Crystal & Symmetry & Method & Result \\
\hline
tetragonal CrPd$_4$ & I4/m & DFT-r2SCAN & average partial charge on chromium by Bader partitioning 1.02 e; average partial charge on palladium by Bader partitioning -0.26 e \\
tetragonal Sc$_2$FeAuC & P4/mmm & DFT-r2SCAN & ε$_2$^inter(0.5 eV) 57; ε$_2$^inter(0.75 eV) 33; ε$_2$^inter(1 eV) 24; ε$_2$^inter(1.25 eV) 14; ε$_2$^inter(1.5 eV) 11; ε$_2$^inter(2 eV) 15 \\